Simulation summary

Formula & Symmetry & System & Theory & Remark & Result \\
\hline
layered hexagonal (held flat) GaN with Y on 8.33% of the cation sites & - & clamped to the wurtzite phase's (0001) plane at +3% biaxial strain, one quasi-random Ga44Y4N48 cell & r2SCAN+rVV10 & - & ECN(Ga) 3.4; average first-shell bond length of Ga 1.924 Å; ECN(Y) 4.5; average first-shell bond length of Y 2.213 Å; ECN(N) 3.3; average first-shell bond length of N 1.932 Å \\
Cu₂SrSi₂ & I4/mmm & r2SCAN structure & HSE06 & - & resistivity–mean free path product for transport along a, constant-λ approximation 13.9 ×10⁻¹⁶ Ω m²; product of bulk resistivity and electron mean free path for current along c, with constant mean free path 10.3 ×10⁻¹⁶ Ω m²; resistivity times electron mean free path (same λ for all states, from the directional mean of the conductivity) 12.5 ×10⁻¹⁶ Ω m² \\
the gas-phase dissociative ionization e⁻ + SiH2Me → SiH2⁺ + CH3 + 2 e⁻ & - & - & r2SCAN-D4//ωB97X-D3(BJ) & not checked against measurements & 0 K thermochemical threshold energy 11.79 eV \\
the Σ17 (223)[1-10] symmetric tilt grain boundary in CsCl-type NiAl & - & - & PBEsol & not checked against measurements; may depend on the cell's size & GBE (grain boundary energy) 1.007 J/m² \\
H-covered Si(001)-2×1 & - & reaction H* + H* → H2(g) (recombinative desorption) at facing atoms of two dimer rows (Si-H and Ge-H), 2.36 nm² cell & rev-vdW-DF2//r2SCAN+rVV10 & not checked against measurements; the path was followed in a higher electronic state & ΔE(ads. products), pre-desorption reaction energy 1.91 eV; E_des of the gaseous product 0.06 eV \\
ZnTe (zinc telluride) & F-43m & Mg_Zn at the ISF on the (111) plane, charge 0 & PBEsol on r2SCAN geometries & not checked against measurements & segregation energy at the site closest to the fault plane (negative = bound) -0.029 eV \\
WF₆ adsorbed on OH-terminated amorphous SiO₂ (4.1 OH nm⁻²) & - & coverage 0.69 per nm², intact & r2SCAN+rVV10 & one small patch, and a learned potential made the glass; the surface is metastable, as it has a lower form; at best metastable, as a reacted form is lower in r2SCAN+rVV10 & minimum non-bonding separation of adsorbate F from surface H 2.20 Å; largest adsorption-induced change in W-F bond length 0.029 Å \\
the reaction CH2C(CH)O* → CH2CCH* + O* on Si-terminated NiSi2(111) & - & - & harmonic transition-state theory on RPBE//rev-vdW-DF2 & - & log10 kf(200 °C) in s⁻¹ 2.8; log10 kf(300 °C) in s⁻¹ 4.7; log10 kf(400 °C) in s⁻¹ 6.1; log10 of the backward rate constant in site⁻¹ s⁻¹ at 300 °C and unit coverages 6.5 \\
Ru(0001) with a terrace O density of 1.0 per nm² & - & etch step *RuO + *O → RuO2(g) (the Ru is an adatom, and takes O from the terrace), 1.01 nm² cell & rev-vdW-DF2//r2SCAN+rVV10 & not checked against measurements; a structure isn't fully relaxed; its electronic state is in doubt; the open-shell product is less sure & energy of reaction with the products at infinite separation 5.18 eV; desorption energy (E_des) of the gas-phase product 4.78 eV; desorption energy of the gaseous product relative to its most stable adsorbed state found 4.97 eV \\
Y-doped monoclinic Hf₀.₅Zr₀.₅O₂ (P21/c) with Y on 6.25% of cation sites and charge-compensating vacancies on 1.56% of O sites & - & clamped to the polar phase's (111) plane at 0% biaxial strain, in its own lowest orientation, one quasi-random Hf15Zr15Y2O63 cell & r2SCAN & not checked against measurements; the monoclinic phase is strongly distorted & average low-frequency dielectric constant at constant strain 25.5; static out-of-plane κ at fixed strain, long axis ≈55° and twofold axis ≈55° from the film normal, normal within its acute angle 23.5; ε∞ (mean) 4.62; smallest principal value of εr^S (static) 17.3; ε2^S (static, ε1^S ≤ ε2^S ≤ ε3^S, principal values) 24.0; largest principal static εr at constant strain 35.3 \\
rhombohedral lanthanum aluminate & R-3c & hydrogen–hydrogen defect pair (Hᵢ–Hᵢ), in its lowest form at each charge & HSE06 & rough, as the host's stress is far from linear; it may have changed its form; not checked against measurements & E_form(ε = -1%) − E_form(ε = 0), uniaxial σ ∥ [100], q = +2, EF = EV, lowest-energy orientation 78 meV \\
interstitial hydrogen in amorphous indium gallium zinc oxide (In:Ga:Zn = 2:2:1) & - & 168-atom sample no. 1 & DD-PBE0 & a learned potential made the glass; not checked against measurements & thermodynamic transition level (+1/-1) below EC (most favorable site per charge state, only hydride configurations at q = -1) -0.58 eV; Ec − E(+1/-1), lowest-energy site for each charge state -0.38 eV \\
monoclinic hafnium oxide & P2₁/c & cobalt interstitial (Coᵢ), charge 0, spin 1/2, about C1 symmetry, nucleus: O with 1 Co at 1.98 Å and 4 Hf at 2.17 to 2.32 Å, 1.98 Å from the atom with the most spin & PBEsol on HSE06 geometries & - & ¹⁷O Fermi contact term -9.28 MHz; axial component of the ¹⁷O hyperfine tensor, (A∥ − A_iso)/2 0.46 MHz; quadrupolar coupling constant χ of oxygen-17 -2.83 MHz; ∫(ρ↑ − ρ↓) dV over the atom's Voronoi cell -0.001 electrons \\
BaCu2As2 & I4/mmm & r2SCAN structure & LAK & - & specific Sharvin conductance, (001) plane 0.355 ×10¹⁵ S/m²; specific Sharvin conductance, (100) plane 0.542 ×10¹⁵ S/m²; specific Sharvin conductance, (110) plane 0.524 ×10¹⁵ S/m²; specific Sharvin conductance, (101) plane 0.525 ×10¹⁵ S/m²; specific Sharvin conductance, (111) plane 0.522 ×10¹⁵ S/m² \\
CO₂(ads) on Al-terminated CuAl₂(001), θ phase & - & - & r2SCAN+rVV10//rev-vdW-DF2 & the same calculation in rev-vdW-DF2 missed its lab check on binding energies & adsorption free energy in the harmonic approximation at 200 °C and 10 Pa -0.52 eV; adsorption free energy in the harmonic approximation at 300 °C and 10 Pa -0.27 eV; adsorption free energy in the harmonic approximation at 400 °C and 10 Pa -0.02 eV \\
diamond cubic silicon & - & nitrogen–tin defect pair (Nᵢ–Sn_{Si}), charge 0, spin 1/2, about Cs symmetry, nucleus: Sn with 4 Si at 2.55 to 2.64 Å, part of the defect, 3.22 Å from the atom with the most spin & PBEsol on HSE06 geometries & sensitive to the k-mesh & ∫(ρ↑ − ρ↓) dV over the atom's Voronoi cell 0.032 electrons \\
single gas-phase pair of neutral Sb and Pb atoms & - & lowest electronic state found & scalar-relativistic r2SCAN & - & highest occupied molecular orbital (HOMO) energy at r = 1.5 Å -4.31 eV; highest occupied molecular orbital (HOMO) energy at r = 1.6 Å -4.65 eV; highest occupied molecular orbital (HOMO) energy at r = 1.8 Å -5.23 eV; highest occupied molecular orbital (HOMO) energy at r = 2 Å -5.70 eV; highest occupied molecular orbital (HOMO) energy at r = 2.2 Å -5.65 eV; highest occupied molecular orbital (HOMO) energy at r = 2.4 Å -5.35 eV \\
gaseous Be(OH)2⁺ & - & doublet, cation of: dihydroxoberyllium & ωB97X-D3(BJ) & - & charge on the Be atom from Hirshfeld population analysis (HPA) 0.67 e; min. Hirshfeld charge, single OH ligand -0.05 e; maximum Hirshfeld charge among the hydroxo ligands 0.38 e; Hirshfeld atomic spin population of beryllium 0.01; minimum hydroxo ligand spin population (Hirshfeld) 0.12; max. Hirshfeld spin on one OH ligand 0.87 \\
InGaZnO₄ (amorphous, low density, 5.24 g/cm³) & - & O atom (neighbours Ga at 1.86 Å (which has 3 O), Zn at 2.06 Å (5 O), Zn at 2.16 Å (4 O), In at 2.19 Å (5 O); 2.7 Å from the defect) at interstitial H (charge -1; as H on metal; nearest metals Ga at 1.6 Å, Ga at 2.5 Å, In at 2.7 Å, Ga at 3.2 Å and Ga at 3.8 Å) & LAK ΔSCF on r2SCAN geometries & not checked against measurements; a learned potential made the glass; usually not the lowest form at this charge; without the cell's charged background, about 0.2 eV higher per unit of positive charge & O 1s core-level shift (CLS) from the mean O binding energy in the pristine film -0.74 eV \\
gaseous SnMe3(OMe)⁻ & - & doublet, anion of: methoxotrimethyltin & ωB97X-D3(BJ) & the ion is at best metastable & highest Hirshfeld spin population on one methyl ligand 0.22; methoxido ligand spin population from Hirshfeld analysis 0.19 \\
O₂ on O-precovered Ir(111) (9.7 O/nm²) & - & 1.03 nm² cell & rev-vdW-DF2 & the layer rearranges into a higher form than its reference, and a lower one may exist; the search may have missed a lower arrangement of the layer & nearest surface Ir distance from adsorbate O 1.99 Å; d_O–O of the adsorbed species 1.40 Å \\
gaseous InCl(NEtMe) & - & name: chloro(ethylmethylamido)indium & ωB97X-D3(BJ) & - & distance between the indium and chlorine atoms 2.462 Å; distance between the indium and nitrogen atoms 2.714 Å; Cl–In–N angle 76 degrees \\
non-crystalline In₂O₃ & - & O atom (bonded to 4 In; 3.09 Å from the defect) at an O vacancy (charge +2; the missing O was bonded to 3 In; nearest metals In at 2.5 Å, In at 2.9 Å, In at 3.2 Å, In at 3.6 Å and In at 3.8 Å) & HSE06 on r2SCAN geometries & such values missed their lab check; a learned potential made the glass; includes a lasting rearrangement of the glass & ¹⁷O quadrupole coupling constant (C_Q) 1.88 MHz \\
decomposition of adsorbed cyclo[CH(O)CH₂CH₂CHCHCH] to adsorbed 1,3-cyclohexadiene and adsorbed O on Mo(110) & - & chd: 1,3-cyclohexadiene & harmonic transition-state theory on optB88-vdW//rev-vdW-DF2 & the same calculation in rev-vdW-DF2 missed its lab check on barriers & log10 kf(200 °C) in s⁻¹ 10.6; log10 kf(300 °C) in s⁻¹ 11.2; log10 kf(400 °C) in s⁻¹ 11.5; log10 of the backward rate constant in site⁻¹ s⁻¹ at 300 °C and unit coverages -1.4 \\